First-principles data

PW6B95-D3(BJ)//ωB97X-D3(BJ) gives the gas-phase reaction Al(CH3CH(CH3)O)(CH3)2 + Si(OH)(CH3)(OSiH3)2 → Al(OSi(CH3)(OSiH3)2)(CH3CH(CH3)O)(CH3) + CH4 (second reactant: a molecular model of a silanol beside a methyl; surface modeled: a low-k organosilicate) (remark: not checked against measurements; the new group bends back onto the metal, which a surface may not allow) a reaction enthalpy at 298 K of -192.0 kJ/mol.
r²SCAN-D4//ωB97X-D3(BJ) gives the oxidative addition reaction RhH(CO)₃ + SiH₂Cl₂ → RhH₂(SiHCl₂)(CO)₃ in the gas phase (remark: the same calculation in ωB97M-V missed its lab check on transition metals' reaction enthalpies) a reaction enthalpy at 298 K of -78.3 kJ/mol.
CCSD(T)//ωB97X-D3(BJ) predicts that the gas-phase oxidative addition W(CO)5 + CH4 → WH(CH3)(CO)5 (remark: the same calculation in ωB97M-V missed its lab check on transition metals' reaction enthalpies) has a reaction enthalpy at 298 K of 36.8 kJ/mol.
RPBE//PBE0-D3(BJ) predicts that the gas-phase reaction Zr(N(CH3)2)3Cp → Zr(CH3NCH2)(N(CH3)2)Cp + HN(CH3)2 (remark: not checked against measurements) has a reaction enthalpy at 298 K of 142.2 kJ/mol.